At the r²SCAN+rVV10 level, CsHg2VCl8 (space group P-1) shows a maximum sphere-projected spin moment of 1.69 μB.
According to r²SCAN, orthorhombic Cm2MoN4 (space group Fddd, No. 70) has a maximum sphere-projected spin moment of 6.37 μB and an energy change from the most favourable altermagnetic order to the most favourable competing order of -5.1 meV per magnetic atom.